Formula	Space group	Case	Method	Remark	Workfunction [eV]
La2Au6Al	P-3m1	(11-20) surface, 12.5 Å film	WC	-	4.21
BaLa2Se3	P-3m1	(10-10) surface, 11.3 Å film	r²SCAN	-	3.31
IrPt3Sb8	R-3, No. 148	(0001) face, 7.5 Å film	GGA-PBEsol	-	4.49
V4AuSiC2	P-6m2, No. 187	(11-20) face, 4.4 Å film	r2SCAN+SOC	-	4.15
Sc2Ir3Ga	P-3m1, No. 164	(10-10) face, 3.8 Å film	r²SCAN	-	3.08
SrInN	-	(100) film, about 10 Å thick (on the ordered crystal's own axes)	rev-vdW-DF2	-	3.21
La2Cu6P3	P-62m, No. 189	(10-10) face, 18.5 Å film	GGA-PBEsol	-	2.84
W2Al	-	(11-20) slab, about 13 Å thick ({110} on the underlying cubic axes), with Cu for the outermost Al	SG4	-	4.76
CaPtAs	P-6m2, No. 187	(11-20) face, 8.4 Å film	DFT-LDA	-	4.14
Sr2MgAu	P4/mmm, No. 123	(110) face, 13.4 Å film	TASK	-	1.91
CaPtAl	-	(100) slab, about 7 Å thick, with Ga for the outermost Al	SOGGA	doubtful	3.94
Mg4ZrZn5	P4/mmm, No. 123	(110) face, 6.8 Å film	r2SCAN+D3(BJ)	-	3.99
Co3Si	Cmcm, No. 63	(010) face, 11.0 Å film	BLYP	-	4.22
AgCu3	-	(110) slab, about 8 Å thick ({100} on the underlying cubic axes), with Rh for the outermost Ag	HSE03	-	4.54
Sr2AgZn	Amm2, No. 38	(010) face, 6.8 Å film	r²SCAN	-	3.02
L21 UNi2In	-	(110) face, 4.5 Å film	r²SCAN	doubtful	2.86
RuSb	Pnma, No. 62	(010) face, 5.7 Å film	GGA-PBEsol	-	4.61
Y4ZnAl	-	(101) slab, about 10 Å thick, with Sc for the outermost Y	r²SCAN	-	3.19
HfTi6Sn4	R-3m, No. 166	(10-11) face, 4.8 Å film	r²SCAN	-	4.02
TiIrO4	I41md, No. 109	(110) face, 4.6 Å film	r²SCAN	-	6.47
Zr2Co2Sn	P4/mbm, No. 127	(100) face, 10.6 Å film	r²SCAN	-	3.42
TiAs (titanium arsenide)	P213, No. 198	(001) face, 7.5 Å film	HSE	doubtful	3.97
BaSr4Ca8	C2/m, No. 12	(110) face, 10.3 Å film	GGA-PBEsol	-	2.65
Y4CuIn	P21/m, No. 11	(010) face, 10.4 Å film	N12	-	2.38